In2Mg (#164)
functional: r2SCAN meta-GGA
total magnetic moment per atom: 0.00 μ_B/atom

boron nitride (BN) (#44)
functional: r2SCAN+D4
total magnetic moment per atom: 0.00 μ_B/atom

TaThN3 (#161)
functional: r2SCAN meta-GGA
total magnetic moment per atom: 0.00 μ_B/atom

Ta2LaO5N (#123)
functional: r2SCAN meta-GGA
total magnetic moment per atom: 0.00 μ_B/atom

FeSnSe2 (Pmmn)
functional: r2SCAN meta-GGA
total magnetic moment per atom: 0.00 μ_B/atom

AlAg2TlTe4 (#82)
functional: r2SCAN+rVV10
total magnetic moment per atom: 0.00 μ_B/atom

AgSr2Si3 (#69)
functional: r2SCAN meta-GGA
total magnetic moment per atom: 0.00 μ_B/atom

KF5 (#44)
functional: r2SCAN+rVV10
total magnetic moment per atom: 0.00 μ_B/atom